Relaxed structures from a DFT study of these cases:
- the C-N pair (interstitial C and interstitial N) in RuAl (Pm-3m); CsCl type structure, 108-site supercell
- interstitial C in RuAl (Pm-3m); CsCl type structure, 108-site supercell
- interstitial N in RuAl (Pm-3m); CsCl type structure, 108-site supercell

They can include metastable forms, forms that only their symmetry keeps from distorting, and reference structures, such as a clean host or a free molecule. Many lattices were held, and may come from another functional. Learned potentials proposed many of the starting structures, and made any amorphous part.

A supercell with interstitial C and interstitial N (54 Al, 1 C, 1 N and 54 Ru atoms), relaxed in r2SCAN:
110
Lattice="8.9484 0 8.9484 0 8.9484 8.9484 -8.9484 0 8.9484" pbc="T T T"
Ru -0.043 0 2.982
Ru -0.003 2.967 2.971
C -4.439 0 4.474
Al -1.488 1.528 4.474
Al 1.479 1.473 4.474
Ru -5.917 0 5.946
Ru -3.061 0 5.907
Ru -0.043 0 5.966
Ru 2.985 0 5.971
Ru 2.981 2.947 5.977
Ru -2.947 3.029 6.005
Ru -0.003 2.967 5.977
Ru -0.024 5.926 5.993
Al -4.472 1.538 7.467
Al -1.485 1.485 7.469
Al 1.49 1.465 7.468
Al 4.477 1.465 7.467
Al 1.474 4.444 7.482
Al -1.487 4.478 7.49
Ru -5.964 0 8.889
Ru -2.986 0 8.915
Ru -2.98 2.974 8.95
Ru -0.002 2.975 8.947
Ru 2.984 2.985 8.943
Ru 5.969 2.974 8.947
Ru -0.002 5.973 8.949
Ru 0.005 0 8.978
Ru 2.984 0 9.008
Ru 5.963 0 8.982
Ru -5.965 2.985 8.954
Ru 2.984 5.963 8.954
Al -7.459 1.465 10.429
Al -4.471 1.465 10.429
Al -1.492 1.485 10.434
Al 1.487 1.537 10.428
Al 4.476 1.538 10.43
Al 7.463 1.485 10.427
Al -4.46 4.447 10.418
Al -1.487 4.471 10.407
Al 1.474 4.504 10.415
Al 4.488 4.502 10.418
Al -1.485 7.463 10.427
Al 1.49 7.483 10.429
Ru -5.964 0 11.926
Ru -2.946 0 11.933
Ru 0.033 0 11.941
Ru -5.968 2.947 11.92
Ru -2.978 2.97 11.918
Ru -0.024 3.022 11.903
Ru 6.002 3.029 11.892
Ru 2.969 3.071 11.881
Ru -5.979 5.877 11.881
Ru -2.947 5.919 11.892
Ru -0.003 5.981 11.92
Ru 2.981 6.001 11.92
Ru 3.032 0 11.951
Ru 5.887 0 11.99
N 1.492 0 13.423
Al -4.462 1.478 13.423
Al -1.492 1.528 13.423
Al 1.483 1.837 13.423
Al 4.469 1.93 13.423
Al -7.47 4.405 13.423
Al -4.467 4.39 13.423
Al -1.489 4.473 13.423
Al 1.478 4.544 13.423
Al 7.46 4.475 13.423
Al 4.482 4.559 13.423
Al -4.479 7.019 13.423
Al -1.488 7.42 13.423
Al 1.479 7.475 13.423
Al 4.486 7.471 13.423
Ru -2.946 0 14.912
Ru 0.033 0 14.905
Ru -2.978 2.97 14.927
Ru -0.024 3.022 14.942
Ru -0.003 5.981 14.925
Ru 2.981 6.001 14.926
Ru 5.97 5.978 14.927
Ru 2.969 3.071 14.964
Ru -5.979 5.877 14.964
Ru -2.947 5.919 14.953
Al -1.492 1.485 16.411
Al 1.487 1.537 16.417
Al -4.46 4.447 16.427
Al -1.487 4.471 16.438
Al 1.474 4.504 16.43
Al 4.488 4.502 16.427
Al -7.461 7.412 16.417
Al -4.472 7.411 16.415
Al -1.485 7.463 16.418
Al 1.49 7.483 16.416
Al 4.477 7.483 16.416
Al 7.456 7.463 16.411
Ru 0.005 0 17.867
Ru -0.002 2.975 17.898
Ru -2.98 5.975 17.898
Ru -0.002 5.973 17.896
Ru 2.984 5.963 17.891
Ru 5.969 5.975 17.895
Al 1.474 4.444 19.364
Al -1.487 4.478 19.355
Al 1.487 7.412 19.376
Al 4.476 7.411 19.378
Al -4.471 7.483 19.378
Al -1.492 7.463 19.382
Ru -0.024 5.926 20.852
Ru -2.978 5.978 20.867
Al 1.483 7.112 22.371
Al -1.492 7.421 22.371

A supercell with interstitial C and interstitial N (54 Al, 1 C, 1 N and 54 Ru atoms), relaxed in r2SCAN:
110
Lattice="8.9484 0 8.9484 0 8.9484 8.9484 -8.9484 0 8.9484" pbc="T T T"
Al -1.464 1.544 4.137
Al 1.487 1.483 4.431
C -4.459 0.004 4.48
Ru -5.875 0.005 5.906
Ru -3.026 0 5.924
Ru 2.95 0.006 5.966
Ru 5.964 0 5.964
N -1.516 1.482 5.957
Ru -2.957 3.026 5.988
Ru -0.008 2.969 5.973
Ru 2.944 2.961 5.974
Ru -0.01 5.94 5.971
Al -4.484 1.527 7.506
Al 1.496 1.472 7.501
Al 4.466 1.481 7.458
Al -1.477 4.49 7.511
Al 1.467 4.454 7.483
Al -1.484 1.497 7.784
Ru 2.981 2.985 8.95
Ru -0.001 5.982 8.948
Ru -3.002 3.003 8.991
Ru 0.024 2.993 8.994
Al -7.448 1.469 10.422
Al -4.483 1.481 10.444
Al 4.465 1.524 10.426
Al 7.462 1.495 10.383
Al -4.487 4.471 10.441
Al -1.472 4.464 10.434
Al 1.481 4.515 10.425
Al 4.459 4.507 10.414
Al -1.493 7.449 10.427
Al 1.502 7.461 10.422
Al -1.489 1.471 10.491
Al 1.499 1.487 10.452
Ru -5.972 2.97 11.919
Ru -2.98 2.969 11.94
Ru 0.005 2.988 11.942
Ru 2.935 3.049 11.885
Ru 5.978 3.054 11.857
Ru -2.951 5.912 11.895
Ru 0.006 5.963 11.924
Ru 2.973 5.984 11.933
Ru -0.008 8.924 11.892
Ru 2.983 8.941 11.927
Al -4.486 1.489 13.429
Al -1.479 1.481 13.428
Al 1.493 1.529 13.427
Al 4.45 1.928 13.372
Al -4.479 4.4 13.439
Al -7.471 4.457 13.42
Al -1.479 4.464 13.43
Al 1.479 4.495 13.441
Al 7.472 4.494 13.384
Al 4.471 4.553 13.416
Al -4.478 7.027 13.418
Al -1.48 7.409 13.385
Al 1.482 7.465 13.417
Al 4.471 7.458 13.442
Ru -2.977 2.968 14.922
Ru 0.004 2.984 14.92
Ru -0.003 5.992 14.921
Ru 2.975 5.982 14.923
Ru 5.982 5.955 14.922
Ru -0.031 8.947 14.909
Ru 2.97 3.029 14.951
Ru -6.003 5.915 14.952
Ru -2.941 5.939 14.951
Al -1.489 1.47 16.401
Al 1.498 1.492 16.403
Al -4.476 4.456 16.401
Al -1.472 4.463 16.42
Al 1.475 4.496 16.411
Al 4.476 4.49 16.424
Al -4.473 7.419 16.417
Al -1.486 7.445 16.449
Al -7.462 7.45 16.396
Al 1.493 7.473 16.415
Al 4.475 7.467 16.395
Al 7.457 7.473 16.4
Ru -2.985 2.984 17.88
Ru 0.007 2.975 17.879
Ru 2.976 2.986 17.9
Ru -5.97 5.967 17.885
Ru -2.983 5.963 17.9
Ru 0.006 5.978 17.899
Ru 2.983 5.97 17.886
Ru 5.965 5.971 17.897
Ru -5.963 8.941 17.864
Ru -3.011 8.923 17.906
Ru 0.022 8.924 17.938
Ru 2.993 8.943 17.932
Ru 5.953 8.944 17.919
Al 1.489 4.475 19.347
Al -1.471 4.501 19.353
Al 1.506 7.444 19.401
Al 4.466 7.413 19.378
Al -4.488 7.451 19.392
Al -1.49 7.468 19.401
Ru 0.032 3.012 20.822
Ru 2.945 5.911 20.852
Ru -2.978 5.985 20.871
Ru 0.003 5.969 20.872
Ru -2.989 8.943 20.895
Ru 0.039 8.943 20.899
Ru 3.037 8.941 20.94
Ru 5.894 8.938 20.918
Al 1.485 7.417 22.385
Al -1.48 7.461 22.377
Ru 0.042 8.946 23.858
Ru 0.004 8.943 26.83

A supercell with interstitial C and interstitial N (54 Al, 1 C, 1 N and 54 Ru atoms), relaxed in r2SCAN:
110
Lattice="8.9484 0 8.9484 0 8.9484 8.9484 -8.9484 0 8.9484" pbc="T T T"
Ru -0.042 0 2.991
Ru 2.986 0 2.986
Ru -0.003 2.966 2.982
C -4.472 0 4.477
Al -1.485 1.515 4.478
Al 1.48 1.473 4.483
Ru -3.047 0 5.901
Ru -0.033 0 5.993
Ru 2.976 0 6.001
Ru 5.968 0 5.968
Ru -2.945 3.025 6.003
Ru -0.003 2.985 5.967
Ru 2.98 2.967 5.971
Ru -0.006 5.962 5.973
Al -4.47 1.515 7.463
Al -1.487 1.504 7.461
Al 1.486 1.516 7.452
Al 4.478 1.489 7.466
Al -1.486 4.507 7.463
Al 1.472 4.47 7.469
Ru -5.958 0 8.907
Ru -2.956 0 8.916
Ru 8.943 0 8.943
Ru -5.966 2.966 8.945
Ru -2.981 2.985 8.945
Ru -0.025 3.016 8.924
Ru 3.002 3.024 8.924
Ru -2.975 5.962 8.943
Ru -0.005 5.994 8.943
Ru 0.013 0 8.961
Ru 2.985 0 8.975
Ru 5.937 0 8.984
N 1.499 0 10.447
Al -7.459 1.464 10.438
Al -4.465 1.473 10.429
Al -1.497 1.516 10.435
Al 7.45 1.487 10.436
Al 4.485 1.567 10.431
Al 1.484 1.821 10.432
Al -4.466 4.443 10.429
Al -1.48 4.47 10.42
Al 1.473 4.54 10.421
Al 4.482 4.506 10.429
Al -1.498 7.461 10.436
Al 1.49 7.485 10.438
Ru -2.948 0 11.924
Ru 0.026 0 11.933
Ru -5.968 2.946 11.929
Ru -2.977 2.967 11.928
Ru 6.004 3.037 11.901
Ru 2.971 3.078 11.919
Ru -5.978 5.87 11.919
Ru -2.944 5.912 11.901
Ru -0.003 5.982 11.93
Ru 2.98 6.003 11.929
Ru 3.029 0 11.977
Ru 5.889 0 11.984
Ru -0.024 3.024 11.95
Al -4.471 1.47 13.425
Al -1.482 1.489 13.426
Al 1.483 1.567 13.433
Al 4.474 1.922 13.423
Al -7.468 4.443 13.431
Al -4.461 4.39 13.435
Al -1.494 4.47 13.436
Al 1.48 4.506 13.431
Al 7.455 4.479 13.436
Al 4.487 4.558 13.435
Al -4.474 7.027 13.423
Al -1.485 7.433 13.426
Al 1.48 7.476 13.432
Al 4.477 7.479 13.425
Ru 3.035 0 14.838
Ru 0.035 0 14.886
Ru -2.974 2.957 14.923
Ru -0.006 2.986 14.922
Ru -0.003 5.964 14.915
Ru 2.98 5.982 14.92
Ru 5.974 5.992 14.923
Ru 2.952 3.037 14.953
Ru -5.996 5.912 14.953
Ru -2.945 5.923 14.951
Al -1.492 1.46 16.405
Al 1.487 1.487 16.398
Al -1.486 4.442 16.411
Al -4.46 4.47 16.403
Al 1.472 4.478 16.417
Al 4.488 4.479 16.403
Al -4.47 7.433 16.412
Al -1.487 7.445 16.409
Al 1.486 7.433 16.4
Al -7.461 7.461 16.398
Al 4.478 7.459 16.415
Al 7.456 7.488 16.405
Ru -2.975 2.986 17.891
Ru -0.005 2.954 17.891
Ru -0.025 5.933 17.872
Ru 3.002 5.925 17.872
Ru -5.966 5.982 17.893
Ru -2.981 5.964 17.893
Al 1.473 4.408 19.37
Al -1.48 4.478 19.369
Al 1.484 7.128 19.381
Al -1.497 7.433 19.383
Al 4.485 7.382 19.38
Al -4.465 7.476 19.377
Ru -0.024 5.925 20.899
Ru -2.977 5.982 20.877
Al 1.483 7.382 22.381
Al -1.482 7.459 22.375
